Be-substituted 3C-SiC (F-43m) at a doping level of 1.5×10²¹ atoms/cm³ (3.12% of Si lattice positions), periodic array of neutral dopants, at the undoped r2SCAN lattice, site symmetry 3m, no spin-orbit coupling by HSE06 on r2SCAN geometries (remark: not checked against measurements; another form is close in energy, and other methods may prefer it; unreliable, as the coarse k-mesh may polarize the carriers falsely; its carriers are neither clearly free nor bound) -> spin splitting of the conduction band edge (minority minus majority) 0.012 eV